Relaxed structures from a DFT study of the gas-phase protolysis TiCp(OH)Cl2 + H2O → TiCp(OH)2Cl + HCl

They can include metastable forms and fragments. Learned potentials proposed many of the starting structures.

A free molecule (5 C, 2 Cl, 6 H, 1 O and 1 Ti atoms, singlet), relaxed in ωB97X-D3(BJ):
15
pbc="F F F"
Ti -0.459 -0.928 -0.004
C 0.792 0.733 1.036
H 0.999 0.617 2.1
C -0.347 1.359 0.475
H -1.174 1.794 1.033
C -0.279 1.21 -0.931
H -1.034 1.53 -1.648
C 0.918 0.511 -1.242
H 1.23 0.194 -2.237
C 1.582 0.22 -0.029
H 2.504 -0.348 0.077
Cl 0.751 -2.747 0.431
Cl -1.62 -1.529 -1.806
O -1.678 -0.898 1.328
H -2.185 -1.719 1.418

The reactants' complex (5 C, 2 Cl, 8 H, 2 O and 1 Ti atoms, singlet), relaxed in ωB97X-D3(BJ):
18
pbc="F F F"
Ti -0.076 -0.325 -0.027
C 1.426 1.372 0.48
H 2.023 1.265 1.385
C 0.144 1.963 0.394
H -0.427 2.371 1.226
C -0.319 1.806 -0.934
H -1.3 2.094 -1.31
C 0.701 1.155 -1.683
H 0.628 0.853 -2.728
C 1.777 0.888 -0.812
H 2.689 0.349 -1.064
Cl 1.353 -2.033 0.297
Cl -1.509 -1.183 -1.533
O -1.012 -0.265 1.483
H -1.393 -1.161 1.658
O -1.75 -2.936 1.393
H -2.101 -2.927 0.489
H -0.853 -3.287 1.286
